Simulation summary

Ag₇Au₃ (P1̄), In_Au (next to 10 Ag and 2 Au), 1 in 9 by GAM (remark: doubtful: it includes the strain energy of another functional's geometry) → substitution energy -0.2 eV
ZnMgLi₂N₂ (R3m), neutral Li_Mg, 24-atom cell, from the pure elements by vdW-DF-cx (remark: doubtful: it includes the strain energy of another functional's geometry) → energy of formation 1.5 eV
ordered MoS₀.₅Se₁.₅ (Pmc2₁) by TASK → calculated E_g^dir 1.635 eV
SiC (P3m1), B substituting for C (site 5 of 5), 1 in 20 by GGA-PBEsol (remark: doubtful) → substitution energy 2.0 eV
SnZnCoRh (F4̄3m) by LDA → magnetization M 0.0 μB/atom
B2 AlPd, Ga_Al, 1 in 16 by r²SCAN+rVV10 → N(E) within ~0.4 eV of E_F 0.324 states/eV per atom
Ir₄TiSc₃ (P4/mmm) by r²SCAN+SOC (remark: doubtful: it includes the strain energy of another functional's geometry) → formation energy -1.1 eV atom⁻¹
Ni₃Ir₂ (R3̄m) by PET-OMat-S (machine-learned potential) → C44 108.9 GPa, Voigt-Reuss-Hill Poisson ratio ν_VRH 0.287, polycrystalline longitudinal sound velocity 5.217 km/s, polycrystalline transverse sound velocity 2.850 km/s, Θ_D (elastic) 406.8 K
AlIn₂ScN₄ (R3m), Zn_Al, 1 in 4 by GGA-PBEsol → net spin magnetisation per cell 0.925 μ_B, highest spin moment of any atom 0.128 μ_B
Co₄Ta₂HfGe₂Si₂ (Immm) by r²SCAN → density 10.98 g/cc, average nearest-neighbour interatomic distance 2.409 Å, lattice parameter along the a axis 3.706 Å, b-axis lattice constant 6.426 Å, lattice parameter c 12.42 Å, mean separation ⟨d⟩ between tantalum and its 6 closest neighbors 2.697 Å
L12 Pd₃Ti (311) surface (Pm3̄m), 3.5 Å film by PET-OMat-S (machine-learned potential) → E_surf 1.9 J m-2
Ta2RuFe3 (P63/mmc) by MACE-MPA-0 (machine-learned potential) → minimum optical phonon frequency ω_min at the Γ point (imaginary modes negative) 55.94 1/cm
scheelite-type yttrium orthovanadate (I4₁/a), neutral Vac_O, 24-atom cell by DD-r²SCANH (remark: doubtful) → calculated largest energy gap near the Fermi level 2.768 eV; vs lab value: undoped YVO4 (I41/amd): optical gap = 4.0 eV (absorption edge, approximate)
AuCuIn2Sn4 (P3m1), neutral Sn vacancy (next to 3 Au and 3 Cu), 32-atom cell by SCAN+rVV10 → N(E) within ~0.4 eV of E_F 0.469 states/eV per atom
AlInAsSb (112̄0) surface (P3m1), 8.6 Å film by HISS+SOC → VBM depth below vacuum 5.4 eV
Au₄Mg₄Ba₃ (Immm) by r²SCAN+SOC → N(E) within ~0.4 eV of E_F 0.519 states/eV per atom